With DFT (PBEsol), we obtain for Ba2HfSnSe6 (P4/mmm, tetragonal) (under an applied pressure of 2.5 GPa) an average volume per atom of 27 Å3/atom. Calculations on Sn2TeO5 (C2/c, monoclinic) with DFT (PBE) yield a me* of 0.43 m₀. Calculations on Cd3SeTe2 (Imm2, orthorhombic) with Stillinger-Weber (force field) yield a bulk modulus of 46 GPa. With DFT (PBEsol), we obtain for NiPd (R-3m) a density of states within about 0.2 eV of the Fermi energy of 1.596 states/eV per atom, a ⟨vF⟩ of 2.939 10⁵ m/s, a spin polarisation near the Fermi level of -76.06 %, a max. atomic spin moment ms of 0.797 Bohr magnetons, a direction-averaged Drude plasma frequency of 6.769 eV and a bare in-plane plasma frequency ωp,ab of 6.756 eV. Calculations on Cs2Au2Br3Cl3 (Fmm2, orthorhombic) (-1.2% (100) biaxial strain) with PET-OMAD-S (machine-learned potential) yield an E_strain of 0.728 meV atom⁻¹ and an average of the two in-plane principal stresses (tension taken as positive) of -0.319 GPa. With DFT (PBEsol), we obtain for Mo2IrCo (P3m1) an average volume per atom of 14 Å3/atom. With PBE+D3(BJ), we obtain for NbSnPtS6 (Cm, monoclinic) (-1.6% (010) biaxial strain) an average volume per atom of 19 Å3/atom. Calculations on Hf5Zr5Pt6 (Amm2) (+1.5% biaxial strain in the (001) plane) with r2SCAN meta-GGA yield a d_max from Zr to its first coordination shell of 3.464 Å and a strain along the (001) plane normal of -1.369 %. With HSE06 hybrid DFT, we obtain for InBN2 (P-6m2, hexagonal) a theoretical min. direct gap of 0.544 eV. Calculations on Pb2HfSnO6 (P4mm, tetragonal) with rSCAN yield a me* of 0.34 m₀. Calculations on MnVNP (Cc) (+1.6% biaxial strain in the (001) plane) with r2SCAN meta-GGA yield a theoretical band gap Eg of 0.0 eV. Calculations on TiSiC2 (R3m, rhombohedral) (+2% (0001) biaxial strain) with optB88-vdW yield an average volume per atom of 12 Å3/atom. Calculations on Ti8CN3 (P2/m, monoclinic) with DFT (PBEsol) yield an average volume per atom of 12 Å3/atom. Calculations on WMo2Si6 (C222, orthorhombic) with DFT (PBE) yield an average volume per atom of 14 Å3/atom. With DFT (PBEsol), we obtain for NbCr2Si6 (C222) (+2% biaxial strain in the (001) plane) a density of states within about 0.2 eV of the Fermi energy of 0.418 states/eV per atom, an E_strain of 12.36 meV atom⁻¹ and an average of the two in-plane principal stresses (tension taken as positive) of 7.496 GPa. With rigid-ion Morse (force field), we obtain for TiSi3O8 (R3m) (-1.5% uniaxial strain along [1-100]) an E_strain of -7.697 meV atom⁻¹ and a longitudinal stress in uniaxial tension (+) or compression (−) of 1.825 GPa. With DFT (PBE), we obtain for Ba2AgSb (Fm-3m, cubic) (+1% (110) biaxial strain) a theoretical band gap Eg of 0.2 eV. Calculations on NaLiBi2O6 (R3) with DFT (PBE) yield a formation energy per atom of -1.2 eV per atom. Calculations on CaCuP (P6_3/mmc, hexagonal) with PET-OMAD-S (machine-learned potential) (remark: without LO-TO splitting) yield a highest-frequency Γ mode without LO–TO splitting of 301 cm-1. Calculations on CoPtSi2 (Pmn2_1, orthorhombic) with SevenNet-l3i5 (machine-learned potential) yield a formation energy per atom of -0.6 eV per atom. With HSE06 hybrid DFT, we obtain for MnGeS2 (C2/m, monoclinic) (-1.5% equibiaxial strain in (001), other strain components zero) a theoretical band gap Eg of 1.3 eV. With DFT (PBE), we obtain for Ge3Si3N8 (Imm2, orthorhombic) (+1.5% (100) biaxial strain) a me* of 0.39 m₀. Calculations on ZnO with DFT (PBE) yield an isotropic shear modulus μ (Hill approximation) of 41.08 GPa, a Young's modulus (Voigt–Reuss–Hill average) of 111.4 GPa, an elastic stiffness coefficient c11 of 188.3 GPa, an elastic stiffness coefficient c12 of 107.4 GPa and an elastic stiffness coefficient c13 of 93.72 GPa. When it is measured, the shear modulus is 46.8 GPa (zincite, 298 K, isotropic average), the Young's modulus is 123 GPa, the C11 is 209 GPa (single crystal), the C12 is 121 GPa (wurtzite) and the C13 is 101.3 GPa (hexagonal, single crystal, 293 K, ultrasonic). With DFT (PBE), we obtain for Mn6TeSe5 (R32, rhombohedral) (remark: doubtful: the gap is so narrow that the bands may be crossed or inverted) a theoretical min. direct gap of 0.505 eV.